When Cr-site W in CrO4Sc (I4_1/amd, #141) (1 of 6 replaced) is calculated with r²SCAN, the density of states within about 0.4 eV of the Fermi energy is 0.256 states/eV per atom, the spin polarization around the Fermi energy is 99.92 %, the total magnetic moment per cell is 6 Bohr magnetons and the maximum local spin moment is 1.175 Bohr magnetons.
When Y6P3TeSe2 (P-1) is calculated with PBEsol, the density of states within about 0.4 eV of the Fermi energy is 0.319 states/eV per atom.
When Mo substituting for Ta (site 1 of 2) in Ta3Nb4 (I4/mmm) (1 in 15) is calculated with HSE06, the density of states within about 0.4 eV of the Fermi energy is 1.101 states/eV per atom.
When a neutral Al-on-Pt antisite in Al4Ni3Pt (I4/mmm, #139) (32-atom supercell) is calculated with HSE06, the density of states within about 0.4 eV of the Fermi energy is 0.279 states/eV per atom.
When Co4CrFe (P-1, #2) is calculated with r²SCAN (remark: doubtful: the cells may be in different spin or electronic states, so their differences needn't come from the stated change), the density of states within about 0.4 eV of the Fermi energy is 0.782 states/eV per atom.
We ran r²SCAN on the neutral Rh self-interstitial in Ga6RhSr (P4/mmm, #123) (32-atom supercell) and found that its density of states within about 0.4 eV of the Fermi energy is 0.347 states/eV per atom.
We ran r²SCAN on N12Nb7Ta (Pm, #6) (remark: doubtful: the cells may differ in a second way, such as a distortion that only some of them made, so their differences needn't come from the stated change) and found that its density of states within about 0.4 eV of the Fermi energy is 0.269 states/eV per atom and its mixing enthalpy with respect to Pnma Ta2N3 and Pnma Nb2N3 is -1.079 meV/atom.
We ran r²SCAN on a neutral Hf-site vacancy in HfNZr2 (Cmc2_1, #36) (32-atom supercell) and found that its density of states within about 0.4 eV of the Fermi energy is 0.694 states/eV per atom.
We ran HISS on a neutral W-on-Ti antisite in AlMo4TiW2 (R-3m, #166) (32-atom supercell) and found that its density of states within about 0.4 eV of the Fermi energy is 0.573 states/eV per atom.
When BiHfMg (I4/mmm, #139) is calculated with LDA, the density of states within about 0.4 eV of the Fermi energy is 0.448 states/eV per atom.
We ran PBEsol on Zn-site Li (next to 4 Ca and 4 La) in CaLa2Zn3 (P4/mmm, #123) (1 of 12 replaced) and found that its density of states within about 0.4 eV of the Fermi energy is 0.834 states/eV per atom.
When Zr8Bi (I4/mmm) is calculated with r²SCAN, the density of states within about 0.4 eV of the Fermi energy is 1.097 states/eV per atom.
When Nb-site Ta in Al5NbRh4 (P4/mmm, #123) (1 of 4 replaced) is calculated with optPBE-vdW, the density of states within about 0.4 eV of the Fermi energy is 0.355 states/eV per atom.
We ran r2SCAN+SOC on C-site P in CHf3N4Zr2 (I4mm, #107) (1 of 5 replaced) and found that its density of states within about 0.4 eV of the Fermi energy is 0.271 states/eV per atom.
When Ga2In5Sn4 (C2/m, #12) is calculated with MS-B86bl, the density of states within about 0.4 eV of the Fermi energy is 0.450 states/eV per atom.
We ran TM on a neutral Si-site vacancy in RhSi2V5 (P-4m2, #115) (32-atom supercell) and found that its density of states within about 0.4 eV of the Fermi energy is 0.745 states/eV per atom.
When F5SrZn (C2/c, #15) is calculated with r2SCAN+D4+SOC (remark: doubtful: the average over energy may be far from the value at the Fermi level itself, and can even change the other way), the density of states within about 0.4 eV of the Fermi energy is 0.571 states/eV per atom.
We ran r²SCAN on Co-site Ge in BCo2 (I4/mcm, #140) (1 of 16 replaced) and found that its density of states within about 0.4 eV of the Fermi energy is 0.612 states/eV per atom, its spin polarization around the Fermi energy is -56.20 %, its total magnetic moment per cell is 17.34 Bohr magnetons and its maximum local spin moment is 1.563 Bohr magnetons.
When Ti-site Zr in NTaTi (P3m1, #156) (Zr doping level: 16.7%) is calculated with r²SCAN, the density of states within about 0.4 eV of the Fermi energy is 0.303 states/eV per atom.
When Cu2In2NiRhZr2 (P-4m2, #115) is calculated with PBEsol, the density of states within about 0.4 eV of the Fermi energy is 0.574 states/eV per atom.
When Co-site Mn in CoCu3Y4 (Pmm2, #25) (1 of 4 replaced) is calculated with r2SCAN+rVV10, the density of states within about 0.4 eV of the Fermi energy is 0.785 states/eV per atom, the spin polarization around the Fermi energy is -12.40 %, the total magnetic moment per cell is 4.345 Bohr magnetons and the maximum local spin moment is 3.850 Bohr magnetons.
When a neutral Ge-on-Sb antisite in Au2GeSb (R-3m) (28-atom cell) is calculated with HISS, the density of states within about 0.4 eV of the Fermi energy is 0.382 states/eV per atom.
We ran HSE03 on a neutral W-site vacancy (next to 7 Ta and 1 W) in Ta13W3 (Amm2, #38) (32-atom supercell) and found that its density of states within about 0.4 eV of the Fermi energy is 0.987 states/eV per atom.
When Sn-site Zn (site 1 of 2) in FeMn2Sn3 (Cmmm, #65) (1 of 18 replaced) is calculated with LDA, the density of states within about 0.4 eV of the Fermi energy is 0.687 states/eV per atom, the spin polarization around the Fermi energy is -31.80 %, the total magnetic moment per cell is 38.47 Bohr magnetons and the maximum local spin moment is 2.537 Bohr magnetons.
We ran PBEsol on Fe-site Ni in Co4Fe (P-6m2, #187) (Ni doping level: 25%) and found that its density of states within about 0.4 eV of the Fermi energy is 1.223 states/eV per atom, its spin polarization around the Fermi energy is -24.62 %, its total magnetic moment per cell is 31.15 Bohr magnetons and its maximum local spin moment is 2.207 Bohr magnetons.
We ran LAK on GeSiTa2V2 (P4mm, #99) and found that its density of states within about 0.4 eV of the Fermi energy is 0.500 states/eV per atom.
When Ge substituting for In in Ba2Mg4InGa3 (P-4m2) (1 in 4) is calculated with HSE06, the density of states within about 0.4 eV of the Fermi energy is 0.520 states/eV per atom.
When Ag3Cd (Pm-3m) is calculated with LDA, the density of states within about 0.4 eV of the Fermi energy is 0.262 states/eV per atom.
When Cd6Fe (Cmcm, #63) is calculated with mBEEF, the density of states within about 0.4 eV of the Fermi energy is 0.417 states/eV per atom, the spin polarization around the Fermi energy is -38.04 % and the maximum local spin moment is 2.651 Bohr magnetons.
We ran HSE06 on a neutral Pd-site vacancy (next to 4 Pd, 1 Ti and 9 Zn) in Pd2TiZn3 (P4mm, #99) (24-atom supercell) and found that its density of states within about 0.4 eV of the Fermi energy is 0.358 states/eV per atom, its spin polarization around the Fermi energy is 1.46 %, its total magnetic moment per cell is 2.563 Bohr magnetons and its maximum local spin moment is 1.016 Bohr magnetons.
When BiLi (P4/mmm, #123) is calculated with AM05, the density of states within about 0.4 eV of the Fermi energy is 0.334 states/eV per atom.
When SeTeY2 (P6_3/mmc, #194) is calculated with SG4, the density of states within about 0.4 eV of the Fermi energy is 0.372 states/eV per atom.